DFT (r2SCAN) gives K3ZnNO3Cl4 (Pnma) an electron effective mass me* along the a direction of 4.0 m_e, an effective electron mass in the c direction of 24 m_e and an electron effective mass along the b axis of 35 m_e.
r2SCAN+rVV10 predicts that MgBiBa2Se5 (Cmc2_1) has a bandgap calculated with spin–orbit coupling (SOC) of 0.00 eV.
DFT (r2SCAN) gives TbAuAl (Pnma) a Tb 5d projected DOS at the Fermi level (states/eV per Tb atom) of 0.79, an Au 5d projected DOS at the Fermi level (states/eV per Au atom) of 0.086 and an Al 3p projected DOS at the Fermi level (states/eV per Al atom) of 0.43.
DFT (r2SCAN) predicts that Sr4Au3Al (Pmm2) has a spectral reflectance R(λ) at 450 nm of 39 %, a spectral reflectance R(λ) at 550 nm of 48 %, a spectral reflectance R(λ) at 633 nm of 61 % and a spectral reflectance R(λ) at 650 nm of 62 %.